First-principles data

Lu2S4Sc (space group Cm, No. 8) | DFT-r2SCAN | formation energy: -2.30 eV/atom
NbSi4Ti3 (space group Pm, No. 6) | DFT-r2SCAN | formation energy: -0.77 eV/atom
Cd3Mg2Se5 (space group Cm, No. 8) | SCAN+rVV10 (remark: doubtful: it includes the strain energy of another functional's geometry) | formation energy: -0.97 eV/atom
NbTa2V2 (space group Amm2, No. 38) | DFT (LDA) (remark: doubtful: it includes the strain energy of another functional's geometry) | formation energy: 0.05 eV/atom
CsAuH3 (space group I4/mmm) | DFT-PBEsol | formation energy: -0.23 eV/atom
AgPd2Sc3 (space group P4/mmm, No. 123) | DFT-r2SCAN | formation energy: -0.72 eV/atom
AuMgPd2 (space group P4/mmm, No. 123) | rVV10 | formation energy: -0.53 eV/atom
Ge2S4Sn (space group C2/m, No. 12) | DFT (LDA) (remark: doubtful: it includes the strain energy of another functional's geometry) | formation energy: -0.39 eV/atom
F6LiTa (space group Fm-3m, No. 225) | RPA@r²SCAN | formation energy: -3.32 eV/atom
Mg2ZnZr2 (space group I4/mmm, No. 139) | N12 | formation energy: -0.09 eV/atom
ScTiB4 (space group P6/mmm), 2 + 2 superlattice | TM | formation energy: -1.01 eV/atom
Cd3Ni2Zr (space group P6/mmm, No. 191) | DFT-HSE06 | formation energy: 0.10 eV/atom